[r2SCAN meta-GGA] TiB2 (P6/mmm), C_i center, another low-energy site, C coordinated by 4 B and 2 Ti, 1.54 Å from the closest ideal Ti lattice site: ħω_min of the three C normal modes (frozen host) = 38 meV, second-lowest of the three local vibrational mode energies of C (host atoms fixed) = 64 meV, vibrational quantum hν of C in a rigid host (stiffest of three modes) = 129 meV
[RPBE//rev-vdW-DF2] Mo(CH2CHCHCH2)3 adsorbed on Mo(110) precovered with 9.1 O per nm², 1.75 nm² cell (remark: the same calculation in rev-vdW-DF2 missed its lab check on clean surfaces): adsorbate binding energy (negative = attractive) = 1.04 eV
[r2SCAN on r2SCAN+rVV10 geometries] clean (100)-oriented TiN surface, C atom (in C4H12NSi; bonded to N and 3 C) of the adsorbed product of the step SiH2(NHtBu)2 → SiH2(NHtBu)* + NHtBu*, at a coverage of 0.86/nm² (remark: the program warned about the relaxation's electronic state; the product may have lower forms; the hole is probably overscreened in this small cell): Q_Bader of C (final state, incl. core-hole charge) = -0.72 e, gain in QTAIM electron population of the adsorbate due to the core hole (exaggerates the charge transfer) = 0.52
[a mean-field microkinetic model on rev-vdW-DF2 (worse than guessing on published processes)] thermal ALD of TiSi2 on Si/Ti-terminated C54-TiSi2(131) (axes a < b < c) from Ti(N(CH3)2)2Cl2, then SiH3CH3, doses: 10 Pa for 2 s then 100 Pa for 10 s, with 5 s purges (remark: this model missed its lab check; growth from the precursor alone may be false; the model has no sink for the precursor's carbon, so any that stays limits growth; saturation is unsure, as dense layers rebuild the surface; no growth of TiSi2, with solid C favoured; that may be false, as this functional puts deposition too far uphill): net areal density of Si atoms added per cycle at 100 °C = 0.00 atoms/nm², net areal density of Ti atoms added per cycle at 100 °C = 0.00 atoms/nm², net areal density of Si atoms added per cycle at 200 °C = 0.00 atoms/nm², net areal density of Ti atoms added per cycle at 200 °C = 0.00 atoms/nm², net areal density of Si atoms added per cycle at 400 °C = 0.00 atoms/nm², net areal density of Ti atoms added per cycle at 400 °C = 0.00 atoms/nm²
[r2SCAN meta-GGA] rhombohedral LaAlO3 (R-3c), Cu_Al center, overall spin moment 1 μB when the defect charge is -1, 0 μB when it is -2 (remark: from an extrapolated curve; such barriers missed their lab check, and real ones can be far lower): ΔE_b for hole capture, q = -2 (classical, from potential energy curves along the configuration coordinate) = 1.38 eV
[RPBE//rev-vdW-DF2] iPr-dad adsorbed on Al-terminated NiAl(100), iPr-dad: 1,4-diisopropyl-1,4-diazabutadiene (remark: the same calculation in rev-vdW-DF2 missed its lab check): adsorbate binding energy (negative = attractive) = -2.08 eV, reaction energy to form it from the gases CH4, NH3 and H2 = 7.51 eV
[r2SCAN meta-GGA] amorphous In-Zn oxide (In:Zn = 1:2), Zn atom (bonded to 4 O; 3.19 Å from the defect) at interstitial H (charge -1; as H on metal; nearest metals Zn at 1.8 Å, In at 1.9 Å, In at 2.3 Å, Zn at 2.8 Å and Zn at 3.2 Å) (remark: not checked against measurements; a learned potential made the glass; usually not the lowest form at this charge; includes a lasting rearrangement of the glass; without the cell's charged background, about 0.2 eV higher per unit of positive charge; with the core hole its sign may differ): Zn 1s binding energy shift without final-state effects, relative to the Zn average in the defect-free film = -0.16 eV, initial-state Zn 1s core-level binding energy shift relative to the same atom in the defect-free structure = 0.02 eV
[PBEsol ΔSCF on r2SCAN+rVV10 geometries] amorphous Si3N4 with 4.3 F and 4.3 NH per nm², O atom (bonded to 2 Si of the surface) of adsorbed atomic O, coverage 0.86 per nm² (remark: not checked against measurements; one small patch, and a learned potential made the glass; the surface is metastable, as it has a lower form; a bond of the surface opens): ΔE_B(O 1s) relative to O bound to 2 H in H2O(g) = -2.61 eV